Simulation summary

compound & space group & case & functional & remark & result \\
\hline
Si(001)-(2×1) surface terminated with hydrogen except at the reaction site & - & band of the antisymmetric Si-H stretch of SiH3 bonded to Si (2 modes per cell) at the reacting site after the step Si2H6(g) → Si2H5* + H* (at the two atoms of one dimer (bare Si and bare Ge)), slab model with a cell area of 2.4 nm² & rev-vdW-DF2 & the product may have lower forms & average interatomic distance in the bonds that stretch 1.496 angstrom \\
gas-phase reaction Ge(NMe2)(OiPr)3 → Ge(OiPr)3 + NMe2 & - & - & a collision-limit estimate on ωB97M(2)//PBE0-D3(BJ) & not checked against measurements & log10 of an upper bound on the high-pressure rate constant in s⁻¹ at 200 °C -15.6; log10 of an upper bound on the high-pressure rate constant in s⁻¹ at 300 °C -9.3; log10 of an upper bound on the high-pressure rate constant in s⁻¹ at 400 °C -4.9 \\
quartz (SiO2) & P3221 & sodium at an interstitial site (Na_i), net spin moment: 1 μB for charge 0, 0 μB for charge -1, metastable defect configuration for charge -1 & r2SCAN & one charge is never the lowest (negative U); such energies were too low in their lab check & vertical photoionization energy for electron emission from charge state -1 4.31 eV; photon energy of vertical emission on hole capture at charge -1, if radiative 2.30 eV \\
clean Ru(0001) & - & bis(ethylcyclopentadienyl)ruthenium adsorbed on a full inhibitor layer of ethanol (bound by EtOH → C2H5O* + ½ H2; 5.7 per nm²), 1.57 nm² periodic slab model & rev-vdW-DF2//r2SCAN+rVV10 & not checked against measurements & molecular ΔE_ads (negative for binding) -0.55 eV \\
a-InGaZnO4 (cooling rate 3 K/ps) & - & O atom (neighbours Ga at 1.83 Å (which has 3 O), Zn at 1.99 Å (4 O), In at 2.11 Å (5 O); 2.91 Å from the defect) at an O vacancy (charge +1; the missing O was bonded to 1 In, 1 Ga and 2 Zn; nearest metals Ga at 1.9 Å, Zn at 2.0 Å, Zn at 2.3 Å, In at 2.5 Å and Zn at 3.0 Å) & LAK on r2SCAN geometries & a learned potential made the glass; this form is never the stable one in HSE06 & s-orbital spin population in the atom's PAW sphere 0.007 electrons; α minus β p-electron population in the atom's PAW sphere 0.072 electrons \\
lone Ti adatom on free-standing phosphorene-like (puckered) monolayer SnS & - & - & dielectric-dependent range-separated hybrid r2SCAN & a further charge may be stable & most positive stable charge state 2 e; minimum stable defect charge q_min -1 e \\
α-AlF3(01-12) carrying one AlF3 adspecies & - & reaction Al* + 3 F* + HNMe2(g) → AlF2(NMe2)(g) + HF(g) at the added Al atom (originally bonded to 5 F), in-plane supercell area: 1.92 nm2 & r2SCAN+rVV10 & this method missed its lab check on which materials etch & energy change of the overall reaction per etched atom 4.40 eV \\
Ir thermal ALD on Ir(211) from the precursor [Ir(acac)(CO)2] with consecutive O2 and H2 pulses & - & doses: 10 Pa for 2 s then 100 Pa for 10 s then 100 Pa for 10 s, with 5 s purges, acac: acetylacetonate & a mean-field microkinetic model on r2SCAN+rVV10//rev-vdW-DF2 (worse than guessing on published processes) & this model missed its lab check; every site acts as a step edge in the model; the precursor already loosens a ligand as it lands; the model has no sink for the precursor's carbon, so any that stays limits growth; no sign that the precursor is stable & upper temperature limit of the ALD window (scanned from 50 to 400 °C) 400 °C \\